{"formula": "cesium hexachloroprotactinate(IV)", "sg": "Fm-3m", "xc": "r²SCAN+rVV10", "vibrational free energy (50 K) [meV/atom]": 20, "vibrational free energy (100 K) [meV/atom]": 12, "vibrational free energy (200 K) [meV/atom]": -19, "vibrational free energy (298 K) [meV/atom]": -61, "vibrational free energy (600 K) [meV/atom]": -233, "vibrational free energy (1000 K) [meV/atom]": -521}
{"formula": "NaHgF3", "sg": "P213", "xc": "r²SCAN", "volume [Å³ per atom]": 15}
{"formula": "Nb2Ba4TeO12", "sg": "R3m", "case": "n-type conduction", "xc": "r²SCAN + SOC", "Seebeck coefficient at 600 K (doping 1e+18 per cm³) [μV/K]": -752, "Seebeck coefficient at 600 K (doping 1e+19 per cm³) [μV/K]": -554, "Seebeck coefficient at 600 K (doping 1e+20 per cm³) [μV/K]": -360, "Seebeck coefficient at 600 K (doping 1e+21 per cm³) [μV/K]": -178}
{"formula": "MgSrSi2", "sg": "Pnma", "xc": "r²SCAN", "rms displacement at 298 K (Si, a) [Å]": 0.087, "rms displacement at 298 K (Si, b) [Å]": 0.093, "rms displacement at 298 K (Si, c) [Å]": 0.085}
{"formula": "scheelite SrWO4", "sg": "I41/a", "case": "electrons", "xc": "HSE06 + SOC", "Seebeck coefficient at 900 K (doping 1e+18 per cm³) [μV/K]": -819, "Seebeck coefficient at 900 K (doping 1e+19 per cm³) [μV/K]": -620, "Seebeck coefficient at 900 K (doping 1e+20 per cm³) [μV/K]": -422, "Seebeck coefficient at 900 K (doping 1e+21 per cm³) [μV/K]": -228}
{"formula": "Al2SrSiO3N2", "sg": "P212121", "xc": "r²SCAN", "strongest infrared line [cm-1]": 788, "strongest infrared line's intensity [km/mol]": 838, "total infrared intensity [km/mol]": 7350, "highest polar longitudinal frequency [cm-1]": 1035}
{"formula": "SrMnO4B", "sg": "Pnma", "xc": "r²SCAN+U and HSE06", "static dielectric constant": 11}
{"formula": "nickel trialuminide", "sg": "Pnma", "xc": "r²SCAN", "vibrational free energy (50 K) [meV/atom]": 46, "vibrational free energy (100 K) [meV/atom]": 44, "vibrational free energy (200 K) [meV/atom]": 33, "vibrational free energy (298 K) [meV/atom]": 13, "vibrational free energy (600 K) [meV/atom]": -90, "vibrational free energy (1000 K) [meV/atom]": -285}
{"formula": "Cu2SiTe2Se", "sg": "Cmc21", "xc": "r²SCAN", "formation energy [eV per atom]": -0.2}
{"formula": "Ga5Ac3PbO14", "sg": "P321", "case": "for T = 600 K", "xc": "r²SCAN", "cubic forces at classical thermal displacements percent of harmonic": 23, "four phonon percent of heat carrying phonons scattering": 26, "tunnelling percent of conductivity": 62}
{"formula": "magnesioferrite (magnesium ferrite)", "xc": "r²SCAN+U and HSE06", "strongest infrared line [cm-1]": 336, "strongest infrared line's intensity [km/mol]": 4599, "total infrared intensity [km/mol]": 5571, "highest polar longitudinal frequency [cm-1]": 676}
{"formula": "monoclinic praseodymium scandium borate", "case": "for T = 600 K", "xc": "r²SCAN", "frequency below which heat is carried (50%) [cm-1]": 100, "frequency below which heat is carried (90%) [cm-1]": 377}